Computed values

Formula  Symmetry  System  expt.  Theory  Remark  Result
TaWMoSi6  I4mm  (110) surface, 6.8 Å film  -  PBEsol  -  average DOS within approximately ±0.2 eV of the Fermi level 0.666 states/eV per atom
chalcopyrite InCuSe2  -  Na dopant on an In site (Na_In), 1 in 8  -  PET-MAD-S 1.6 (machine-learned potential)  -  substitutional energy 0.17 eV
ZrTa5Ru6  P2/m  (001) surface, 6.8 Å film  -  r²SCAN  -  surface energy per unit area 2.35 J/m2
rhombohedral BiBaO3  R-3  Mg dopant on a Bi site (Mg_Bi) (site 1 of 2), 1 in 6  -  r²SCAN  -  cell parameter a 6.056 Å; lattice parameter c 14.84 Å; average bond length at the dopant site (6 nearest neighbors) 2.140 Å; relative change in volume per atom -5.252 %
BaPdAg2In4  R-3m  (10-10) surface, 6.7 Å film  -  HSEsol  -  work function φ 3.73 eV
Co2Pd3Ni  P3m1  (11-20) surface, 5.3 Å film  -  PBEsol  -  average DOS within approximately ±0.2 eV of the Fermi level 1.431 states/eV per atom; spin polarization around the Fermi energy -57.38 %; maximum spin magnetic moment on a single atom 2.003 μB
hexagonal GaPdHf  P-62c  -  -  HSE06  -  average DOS within approximately ±0.4 eV of the Fermi level 0.260 states/eV per atom
monoclinic ordered Mg0.5Zn0.25Hg0.25SiAs2  Pm  -  -  N12  -  θ_D from elastic constants 279.3 K
monoclinic Sn2SbAsSTe4  C2/m  -  -  rev-vdW-DF2  -  E_form -0.22 eV/atom
Co2Mo  -  (001)-oriented film, about 8 Å thick ({0001} on the underlying hexagonal axes), with Ni for the outermost Co  -  vdW-DF2  -  average DOS within approximately ±0.2 eV of the Fermi level 1.213 states/eV per atom; spin polarization around the Fermi energy -3.22 %; maximum spin magnetic moment on a single atom 0.181 μB
tetragonal CoFe2  I4/mmm  (110)-oriented surface, 4.0 Å film  -  HSE12s  doubtful: the cells may be in different spin or electronic states, so their differences needn't come from the stated change  work function φ 4.30 eV
tetragonal RhSc5Mg4  P4/mmm  -  -  PET-OMAD-S (machine-learned potential)  without LO-TO splitting  highest Γ-point phonon frequency 273 cm-1
tetragonal AlZr2Sc  P4/mmm  -  -  HSE06  -  average DOS within approximately ±0.4 eV of the Fermi level 0.849 states/eV per atom
trigonal ordered Hf0.25Zr0.75Se1.5Te0.5  P3m1  Cl dopant on a Se site (Cl_Se) (site 2 of 6), 1 in 24  -  r2SCAN+D3(BJ)  -  cell parameter a 3.817 Å; lattice parameter c 25.38 Å; average bond length at the dopant site (3 nearest neighbors) 2.682 Å; relative change in volume per atom -0.378 %
Hf8Al  I4/mmm  (001) surface, 8.5 Å film  -  optB88-vdW  -  average DOS within approximately ±0.2 eV of the Fermi level 1.261 states/eV per atom
stannite Cu2CdSiTe4  I-42m  Cr substituting for Cd, 1 in 4  -  HSE06  -  calculated highest occupied to lowest unoccupied eigenvalue gap 0.655 eV; total spin moment m_s of the cell 4 μB; maximum spin magnetic moment on a single atom 3.862 μB
orthorhombic Al2IrLa  Cmcm  (001)-oriented surface, 14.6 Å film  -  r²SCAN  -  calculated bandgap 0.00 eV
AuCu3-type In3Yb  -  (111)-oriented surface, 10.5 Å film  -  LDA  -  work function φ 4.05 eV
AsSeCl  -  sheet  -  HSE06  -  calculated largest energy gap near the Fermi level 2.238 eV; calculated highest occupied to lowest unoccupied eigenvalue gap 2.238 eV
beta-Nb2C  P-31m  -  Nb2C (β): formation enthalpy -195 kJ/mol (298.15 K)  SevenNet-0 (machine-learned potential)  -  E_form -0.49 eV/atom
CsIBrF  I4/mmm  -  -  r2SCAN+rVV10  -  mixing energy relative to CsI2F and CsBr2F in the P4/mmm structure -14.35 meV atom⁻¹
Mg2YAg  F-43m  neutral Ag vacancy, 32-atom cell  -  PBEsol  -  average DOS within approximately ±0.4 eV of the Fermi level 0.593 states/eV per atom
tetragonal TlHBr2  I4/mcm  (100)-oriented surface, 11.0 Å film  -  PBEsol  -  surface energy per unit area 0.11 J/m2
Ga3NAsSb  Imm2  (010) surface, 5.9 Å film  -  MS-PBEl  -  work function φ 4.27 eV